DFT results

Compound & Symmetry & System & Functional & Result \\
\hline
rock-salt MgSe & Fm-3m & (210) surface, ending in MgSe over MgSe & r2SCAN & outward displacement of the outermost Mg atoms relative to the slab centre -0.27 Å; outward displacement of the outermost Se atoms relative to the slab centre 0.10 Å \\
tetragonal double perovskite Sr₂GaSbO₆ & - & vacancy on the Sb sublattice & r²SCAN with HSE06 band edges & number of unpaired electrons (q = -4) 1; number of unpaired electrons (q = -5) 0.00 \\